[r2SCAN] reduced-density amorphous InGaZnO4 (ρ = 5.24 g cm⁻³), O atom (bonded to 3 In and 1 Ga; to 2 In and 1 Ga without the defect; 2.63 Å from the defect) at an O vacancy holding one H (charge -1; as H on metal; the missing O was bonded to 2 In and 1 Ga; nearest metals Ga at 1.8 Å, In at 2.2 Å, In at 2.5 Å, Ga at 3.2 Å and In at 3.5 Å) (remark: such values missed their lab check; a learned potential made the glass; metals trap two of the electrons, and in HSE06 such forms are almost never as stable as charge +1; includes a lasting rearrangement of the glass): ¹⁷O quadrupole coupling constant (C_Q) = 3.41 MHz, asymmetry parameter η of the electric field gradient tensor = 0.73